Simulation summary

Within r2SCAN+rVV10, dilead trioxide (space group R3c) is found to have a magnetization M of 0.0 μB/atom. Within HSE, LaYAl2O6 (space group Pmn2_1) is found to have a magnetization M of 0.0 μB/atom. thorium oxide (space group P4_2/mnm) was studied in r2SCAN+rVV10, where its magnetization M equals 0.0 μB/atom. SbS (space group C2/c) was studied in r2SCAN+rVV10, where its magnetization M equals 0.0 μB/atom. Within HSE, RhGeF6 (space group P-1) (remark: the magnetic order is undecided) is found to have a magnetization M of 0.1 μB/atom. Within GGA-PBEsol, PaSnGe (space group Cmcm) is found to have a magnetization M of 0.0 μB/atom. Within r²SCAN, Li4HfTiO6 (space group C2/c) is found to have a magnetization M of 0.0 μB/atom. Within r²SCAN, Na3Si2B6 (space group P-3m1) is found to have a magnetization M of 0.0 μB/atom. KBaAlTe3 (space group Pnma) was studied in r2SCAN+rVV10, where its magnetization M equals 0.0 μB/atom. Within r²SCAN, Li2SO4 (space group Fd-3m) is found to have a magnetization M of 0.0 μB/atom. Lu8Sc7In4HfN20 (space group R3m) was studied in r²SCAN, where its magnetization M equals 0.0 μB/atom. Within r²SCAN, Hf3Ti4TlPbB12 (space group P3m1) is found to have a magnetization M of 0.0 μB/atom. Within r²SCAN, Tl2MgSiO4 (space group Pc) is found to have a magnetization M of 0.0 μB/atom. Gd2Pd2O7 (space group Imma) was studied in r²SCAN, where its magnetization M equals 0.0 μB/atom. strontium fluoride iodide (space group R-3m) was studied in vdW-DF-cx, where its magnetization M equals 0.0 μB/atom. Cu11Hg4Si5Te20 (space group I-42m) was studied in r²SCAN, where its magnetization M equals 0.0 μB/atom.